First-principles data

C in Fd-3m, W on C's site, charge -1, 1 unpaired electron, no free-carrier scattering, 1e20 defects/cm³ by r²SCAN + T-matrix and Boltzmann transport (remark: this method missed its lab check on dopants that give free carriers; leaves out scattering by the defect's spin or reorientation; rough, as its electronic state depends on the k-points; the force constants are rough) -> mean phonon-defect scattering rate at 4 THz (force-constant perturbation only) 0.95 ns⁻¹, mean phonon-defect scattering rate at 6 THz (force-constant perturbation only) 5.2 ns⁻¹, mean phonon-defect scattering rate at 8 THz (force-constant perturbation only) 19 ns⁻¹, mean phonon-defect scattering rate at 12 THz (force-constant perturbation only) 240 ns⁻¹, mean phonon-defect scattering rate at 16 THz (force-constant perturbation only) 220 ns⁻¹, mean phonon-defect scattering rate at 24 THz (force-constant perturbation only) 120 ns⁻¹
β-gallium oxide, point defect Sr_Ga, octahedral Ga position, defect charge -1, N_defect = 1 x 10^20 cm^-3, carrier scattering of phonons omitted by HSE06 (partly with r²SCAN force constants) + T-matrix and Boltzmann transport (remark: the same calculation in r2SCAN missed its lab check on dopants that give free carriers; the defect's scattering is probably a little low; the longest shear waves are probably too slow) -> mean phonon-defect scattering rate at 1 THz (force-constant perturbation only) 0.53 ns⁻¹
wurtzite aluminum nitride in No. 186, point defect Mg_i, with 1 × 10²⁰ cm⁻³ of charge-neutral defects by HSE06 (partly with r²SCAN force constants) + T-matrix and Boltzmann transport (remark: the same calculation in r2SCAN missed its lab check) -> mean phonon-defect scattering rate at 2 THz (force-constant perturbation only) 0.96 ns⁻¹, mean phonon-defect scattering rate at 3 THz (force-constant perturbation only) 7.2 ns⁻¹, mean phonon-defect scattering rate at 4 THz (force-constant perturbation only) 69 ns⁻¹, mean phonon-defect scattering rate at 6 THz (force-constant perturbation only) 200 ns⁻¹, mean phonon-defect scattering rate at 8 THz (force-constant perturbation only) 210 ns⁻¹, mean phonon-defect scattering rate at 12 THz (force-constant perturbation only) 230 ns⁻¹
monoclinic hafnium oxide, point defect Au_Hf, charge state -3, off-site Au (interstitial–vacancy-like), free-carrier scattering neglected, defect concentration 1×10²⁰ cm⁻³ by PBEsol (partly with r²SCAN force constants) + T-matrix and Boltzmann transport (remark: the same calculation in r2SCAN missed its lab check on dopants that give free carriers; the defect's scattering is probably a little low; the host's anharmonic force constants fit less well than usual) -> mean phonon-defect scattering rate at 1.5 THz (force-constant perturbation only) 140 ns⁻¹, mean phonon-defect scattering rate at 2 THz (force-constant perturbation only) 140 ns⁻¹, mean phonon-defect scattering rate at 3 THz (force-constant perturbation only) 120 ns⁻¹, mean phonon-defect scattering rate at 4 THz (force-constant perturbation only) 110 ns⁻¹, mean phonon-defect scattering rate at 6 THz (force-constant perturbation only) 140 ns⁻¹, mean phonon-defect scattering rate at 8 THz (force-constant perturbation only) 160 ns⁻¹
4H-SiC in P63mc, Mn on Si's site, 4H polytype, quasi-cubic (k) Si site, charge -1, 4 unpaired electrons, no free-carrier scattering, 1e20 defects/cm³ by HSE06 (partly with r²SCAN force constants) + T-matrix and Boltzmann transport (remark: the same calculation in r2SCAN missed its lab check on dopants that give free carriers; the defect's scattering is probably a little low; leaves out scattering by the defect's spin or reorientation; rough, as its electronic state depends on the k-points) -> mean phonon-defect scattering rate at 2 THz (force-constant perturbation only) 0.65 ns⁻¹, mean phonon-defect scattering rate at 3 THz (force-constant perturbation only) 3.7 ns⁻¹, mean phonon-defect scattering rate at 4 THz (force-constant perturbation only) 14 ns⁻¹, mean phonon-defect scattering rate at 6 THz (force-constant perturbation only) 120 ns⁻¹, mean phonon-defect scattering rate at 8 THz (force-constant perturbation only) 160 ns⁻¹, mean phonon-defect scattering rate at 12 THz (force-constant perturbation only) 80 ns⁻¹
cubic boron arsenide in No. 216, point defect Ti_i, q = +1, S = 3/2, without phonon–carrier scattering, n_def = 1×10²⁰ cm⁻³ by PBEsol (partly with r²SCAN force constants) + T-matrix and Boltzmann transport (remark: the same calculation in r2SCAN missed its lab check on dopants that give free carriers; leaves out scattering by the defect's spin or reorientation) -> mean phonon-defect scattering rate at 1.5 THz (force-constant perturbation only) 0.23 ns⁻¹, mean phonon-defect scattering rate at 2 THz (force-constant perturbation only) 0.81 ns⁻¹, mean phonon-defect scattering rate at 3 THz (force-constant perturbation only) 5.8 ns⁻¹, mean phonon-defect scattering rate at 4 THz (force-constant perturbation only) 56 ns⁻¹, mean phonon-defect scattering rate at 6 THz (force-constant perturbation only) 130 ns⁻¹, mean phonon-defect scattering rate at 8 THz (force-constant perturbation only) 80 ns⁻¹
alpha-alumina, vanadium-for-Al substitution, 1×10²⁰ cm⁻³ of defects in the +2 charge state, neglecting phonon-carrier scattering by PBEsol (partly with r²SCAN force constants) + T-matrix and Boltzmann transport (remark: the same calculation in r2SCAN missed its lab check on dopants that give free carriers; the defect's scattering is probably a little low) -> mean phonon-defect scattering rate at 2 THz (force-constant perturbation only) 0.46 ns⁻¹, mean phonon-defect scattering rate at 3 THz (force-constant perturbation only) 2.6 ns⁻¹, mean phonon-defect scattering rate at 4 THz (force-constant perturbation only) 10 ns⁻¹, mean phonon-defect scattering rate at 6 THz (force-constant perturbation only) 110 ns⁻¹, mean phonon-defect scattering rate at 8 THz (force-constant perturbation only) 130 ns⁻¹, mean phonon-defect scattering rate at 12 THz (force-constant perturbation only) 140 ns⁻¹
zinc-blende GeSi in F-43m, Au on Ge's site, ordered model, charge +1, no free-carrier scattering, 1e20 defects/cm³ by r²SCAN + T-matrix and Boltzmann transport (remark: this method missed its lab check on dopants that give free carriers; rough, as its electronic state depends on the k-points; the real, disordered material conducts heat much less well) -> mean phonon-defect scattering rate at 0.5 THz (force-constant perturbation only) 1.3 ns⁻¹, mean phonon-defect scattering rate at 1 THz (force-constant perturbation only) 79 ns⁻¹, mean phonon-defect scattering rate at 1.5 THz (force-constant perturbation only) 350 ns⁻¹, mean phonon-defect scattering rate at 2 THz (force-constant perturbation only) 78 ns⁻¹, mean phonon-defect scattering rate at 3 THz (force-constant perturbation only) 83 ns⁻¹, mean phonon-defect scattering rate at 4 THz (force-constant perturbation only) 84 ns⁻¹
silicon-I, point defect Ru_i, neutral charge state, spin moment 2 μB, defect density 1×10²⁰ cm⁻³ by PBEsol (partly with r²SCAN force constants) + T-matrix and Boltzmann transport (remark: the same calculation in r2SCAN missed its lab check; leaves out scattering by the defect's spin or reorientation; from a small supercell, whose images affect the defect strongly) -> mean phonon-defect scattering rate at 1 THz (force-constant perturbation only) 0.031 ns⁻¹, mean phonon-defect scattering rate at 1.5 THz (force-constant perturbation only) 0.16 ns⁻¹, mean phonon-defect scattering rate at 2 THz (force-constant perturbation only) 0.54 ns⁻¹, mean phonon-defect scattering rate at 3 THz (force-constant perturbation only) 20 ns⁻¹, mean phonon-defect scattering rate at 4 THz (force-constant perturbation only) 73 ns⁻¹, mean phonon-defect scattering rate at 6 THz (force-constant perturbation only) 81 ns⁻¹
ZnInGaO4 in R3m, Pt on In's site, ordered model, charge +1, no free-carrier scattering, 1e20 defects/cm³ by r²SCAN + T-matrix and Boltzmann transport (remark: this method missed its lab check on dopants that give free carriers; the defect's scattering is probably a little low; the real, disordered material conducts heat much less well) -> mean phonon-defect scattering rate at 0.5 THz (force-constant perturbation only) 0.0090 ns⁻¹, mean phonon-defect scattering rate at 1 THz (force-constant perturbation only) 0.14 ns⁻¹, mean phonon-defect scattering rate at 1.5 THz (force-constant perturbation only) 0.81 ns⁻¹
3C-gallium phosphide, point defect B_i, 1×10²⁰ cm⁻³ of defects in the +1 charge state, neglecting phonon-carrier scattering by HSE06 (partly with r²SCAN force constants) + T-matrix and Boltzmann transport (remark: the same calculation in r2SCAN missed its lab check on dopants that give free carriers; the defect's scattering is probably a little low; from a small supercell, whose images affect the defect strongly) -> mean phonon-defect scattering rate at 0.5 THz (force-constant perturbation only) 0.099 ns⁻¹, mean phonon-defect scattering rate at 1 THz (force-constant perturbation only) 2.7 ns⁻¹, mean phonon-defect scattering rate at 1.5 THz (force-constant perturbation only) 110 ns⁻¹, mean phonon-defect scattering rate at 2 THz (force-constant perturbation only) 71 ns⁻¹, mean phonon-defect scattering rate at 3 THz (force-constant perturbation only) 67 ns⁻¹
aluminum antimonide in No. 216, point defect Cl_Sb, charge state 0, off-center Cl resembling a vacancy-interstitial pair, defect density 1e20 cm⁻³ by PBEsol (partly with r²SCAN force constants) + T-matrix and Boltzmann transport (remark: the same calculation in r2SCAN missed its lab check; rough, as a distortion around the defect is nearly unstable) -> mean phonon-defect scattering rate at 0.5 THz (force-constant perturbation only) 0.54 ns⁻¹, mean phonon-defect scattering rate at 1 THz (force-constant perturbation only) 100 ns⁻¹, mean phonon-defect scattering rate at 1.5 THz (force-constant perturbation only) 74 ns⁻¹, mean phonon-defect scattering rate at 2 THz (force-constant perturbation only) 90 ns⁻¹, mean phonon-defect scattering rate at 3 THz (force-constant perturbation only) 110 ns⁻¹
zinc-blende aluminum phosphide, point defect La_Al, with 1 × 10²⁰ cm⁻³ of charge-neutral defects by PBEsol (partly with r²SCAN force constants) + T-matrix and Boltzmann transport (remark: the same calculation in r2SCAN missed its lab check; from a small supercell, whose images affect the defect strongly) -> mean phonon-defect scattering rate at 1 THz (force-constant perturbation only) 3.9 ns⁻¹, mean phonon-defect scattering rate at 1.5 THz (force-constant perturbation only) 180 ns⁻¹, mean phonon-defect scattering rate at 2 THz (force-constant perturbation only) 170 ns⁻¹, mean phonon-defect scattering rate at 3 THz (force-constant perturbation only) 100 ns⁻¹, mean phonon-defect scattering rate at 4 THz (force-constant perturbation only) 79 ns⁻¹, mean phonon-defect scattering rate at 6 THz (force-constant perturbation only) 53 ns⁻¹
MgO in Fm-3m, Pd on Mg's site, neutral, 2 unpaired electrons, 1e20 defects/cm³ by r²SCAN + T-matrix and Boltzmann transport (remark: this method missed its lab check; leaves out scattering by the defect's spin or reorientation) -> mean phonon-defect scattering rate at 2 THz (force-constant perturbation only) 0.15 ns⁻¹, mean phonon-defect scattering rate at 3 THz (force-constant perturbation only) 0.71 ns⁻¹, mean phonon-defect scattering rate at 4 THz (force-constant perturbation only) 2.2 ns⁻¹, mean phonon-defect scattering rate at 6 THz (force-constant perturbation only) 9.9 ns⁻¹, mean phonon-defect scattering rate at 8 THz (force-constant perturbation only) 32 ns⁻¹, mean phonon-defect scattering rate at 12 THz (force-constant perturbation only) 110 ns⁻¹